[DFT (PBE)] CdSe, 2D form: theoretical band gap = 0.46 eV
[RPBE] MnFeNi₆ (P4/mmm), (001)-plane biaxial strain: +2%: magnetic moment = 1.27 μ_B/atom
[rigid-ion Morse (force field)] MgZnO₂ (Pmc2₁), +1.6% strain applied along the [100] axis: E(ε) − E(0) = 0.801 meV atom⁻¹, applied uniaxial stress (σ > 0 for tension) = 1.343 GPa
[DFT (PBE)] Ag3Sb (Pmm2), +1.5% biaxial strain in the (001) plane, other dimensions held: density of states N(E) averaged over approximately EF ± 0.2 eV = 0.310 states/eV per atom, average vF = 9.078 10⁵ m/s
[DFT (PBE)] In₂Al₂SbPAs₂ (P1), ordered P1 structure with 56% unlike-atom pairs: energy relative to the Pm ordering = 2.205 meV atom⁻¹
[DFT (PBE)] cubic AlP: volume per atom = 20.9 Å^3/atom
[SevenNet-l3i5 (machine-learned potential)] Lu4AlNbO10 (Cc): volume per atom = 14.2 Å^3/atom
[RPBE] Al₃P₂As (Cm) (remark: doubtful: it includes the strain energy of another functional's geometry): energy relative to the Imm2 ordering = 1.915 meV atom⁻¹